Calculated properties

When a neutral Te vacancy in NbWSe3Te (P3m1) (24-atom cell) is calculated with rev-vdW-DF2, the mean outward displacement of first-shell atoms from the defect site is -0.119 Å and the max. displacement of host atoms is 0.152 Å.
When the (010) surface of Al2B3P5 (Cm) (6.8 Å film) is calculated with HSE06@PBE, the CBM depth below vacuum is 4.4 eV.
We ran DFT-PBE on a (100)-oriented surface of orthorhombic MgZnF₄ (Cmmm, orthorhombic) (10.1 Å thick) and found that its average nearest-neighbor distance is 2.000 Å, its separation of the film's two opposite outermost atomic planes is 9.239 Å and its shortest interatomic distance is 1.919 Å.
We ran DFT-r2SCAN on an atomically thin sheet of monoclinic MoReSe₄ (Cm, monoclinic) (1-layer slab) and found that its work function Φ is 4.5 eV.
When monoclinic Hf₄Zr₆AlVN₁₂ (C2, monoclinic) is calculated with DFT-PBEsol, the density of states within about 0.4 eV of the Fermi energy is 0.342 states/eV per atom, the spin polarization P close to the Fermi level is 10.67 % and the ΔH_mix relative to Hf₂Zr₃VN₆ (C2) and Hf₂Zr₃AlN₆ (C2) is 4.240 meV atom⁻¹.
When a (010)-oriented surface of orthorhombic K₂Au₂GeSe₄ (Fddd, orthorhombic) (14.0 Å thick) is calculated with HSE06@PBE, the calculated energy gap is 2.2 eV.
We ran revPBE on neutral V_O (site 1 of 2) in rhombohedral GaAl₃O₆ (R3, rhombohedral) (40-atom supercell, referenced to the pure elements) (remark: doubtful: it includes the strain energy of another functional's geometry) and found that its defect formation energy is 6.0 eV.
When an atomically thin sheet of trigonal MoSTe (P3̄m1, trigonal) (1-layer slab) is calculated with HSE06@PBE, the calculated smallest valence-to-conduction band gap at the same k-point is 2.099 eV.